GFN1-xTB (tight binding) gives TiO2 in No. 154 ((0001) plane strained biaxially by +0.8%) (remark: doubtful) a directionally averaged hole effective mass (harmonic mean) of 2.612 mₑ. Experimentally, unstrained TiO2 (anatase, I41/amd) has a hole mass of 0.8 m_e.